Calculated properties

Within r2SCAN+rVV10, a surface Ni atom (bonded to 6 Si, and to Ti of the adsorbate; 1.5 Å below the adsorbate-free surface's top heavy atom; one of 2 alike) beside intact adsorbed TiI4 on bare NiSi(010), in the setting Pnma, whose b is the shortest axis (coverage 0.89 per nm²) (remark: the thin slab distorts; the surface is metastable, as it has a lower form; partly dissociated, with a bond stretched by over 18%; at best metastable, as a reacted form is lower) is found to have a smallest bonded Ni–Si distance of 2.30 Å, a Ni-Si bond length (max) of 2.48 Å and a Ni–Ti(ads) bond length of 3.16 Å.